DFT results

Within r²SCAN+rVV10, Hf₀.₅Zr₀.₅O₂ in the tetragonal P42/nmc structure with Sr replacing 3.12% of the cations, charge-balanced by vacancies on 1.56% of the O sites (+1% biaxial strain relative to the polar phase's (001) plane, lowest-energy orientation for this phase, one Zr₁₆Hf₁₅SrO₆₃ SQS cell) (remark: the tetragonal cell is distorted, and is tetragonal only on average) is found to have a Z*(Sr), mean of 2.64 e, a Z*(Hf), mean of 5.17 e, a Z*(Zr), mean of 5.29 e and a Z*(O), mean of -2.62 e.

Within r²SCAN+rVV10, vacancy-compensated Sr-doped Pca2₁ ZrO₂, Sr on 3.12% of cation sites and vacancies on 1.56% of O sites ((001) growth plane, 0% biaxial strain, disorder represented by a single quasi-random Zr₃₁SrO₆₃ supercell) is found to have a Z*(Sr), mean of 2.65 e, a Z*(Zr), mean of 5.35 e and a Z*(O), mean of -2.67 e.

Within r²SCAN+rVV10, vacancy-compensated Sr-doped Pca2₁ HfO₂, Sr on 3.12% of cation sites and vacancies on 1.56% of O sites ((001) growth plane, 0% biaxial strain, disorder represented by a single quasi-random Hf₃₁SrO₆₃ supercell) is found to have a Z*(Sr), mean of 2.65 e, a Z*(Hf), mean of 5.17 e and a Z*(O), mean of -2.59 e.